| compound | space group | system | functional | result |
|---|---|---|---|---|
| Ba6Fe8S15 | I4/m | (101) surface, ending in half a plane of S over Fe | r²SCAN | m_loc of the uppermost Fe sites 3.00 μ_B |
| PdBaF₅ | C2/c | (100) surface plane, top layer F, then F and BaPdF | r²SCAN | m_loc of the uppermost Pd sites 0.46 μ_B |
| IrFeZnO₆ | P3̄1c | (101̄2) surface plane, top layer O, then 2 O, O and FeIr | r²SCAN | m_loc of the uppermost Fe sites 2.72 μ_B; m_loc of the uppermost Ir sites 0.47 μ_B |
| manganese(IV) selenite | P2₁/c | (010) surface plane, top layer O, then O, Se, O and Mn | r2SCAN+U | m_loc of the uppermost Mn sites 2.55 μ_B |
| FeCuSr₂O₃S | P4/nmm | (001) surface plane, top layer O, then Sr | r²SCAN | m_loc of the uppermost Fe sites 3.58 μ_B |
| ScNiSr₃O₆ | C2/c | (001) surface plane, top layer half a plane of Ni, then O | r2SCAN+U | m_loc of the uppermost Ni sites 1.51 μ_B |
| Fe₆ScGe₄ | R3̄m | (101̄1) surface plane, top layer half a plane of Sc, then FeGe | r²SCAN | m_loc of the uppermost Fe sites 2.90 μ_B |
| KCr5S8 | C2/m | (91-1) surface, ending in CrS3 (out of KCr5S8) over KCr4S5 (out of KCr5S8) and KCr5S8 | r²SCAN | m_loc of the uppermost Cr sites 2.56 μ_B |
| WTaO₄ | Cmmm | (010) surface plane, top layer O, then TaWO₂ | r2SCAN+U | m_loc of the uppermost W sites 1.36 μ_B |
| schafarzikite-type MnSb₂O₄ | - | (110) surface plane, top layer O, then Sb and O | r2SCAN+U | m_loc of the uppermost Mn sites 4.16 μ_B |
| manganese disilicide | P4/mmm | (100) surface plane, top layer half a plane of Si, then Mn | r²SCAN | m_loc of the uppermost Mn sites 1.54 μ_B |
| CrCaP₂O₇ | P1̄ | (100) surface plane, top layer O, then O, O and Ca | r2SCAN+U | m_loc of the uppermost Cr sites 3.13 μ_B |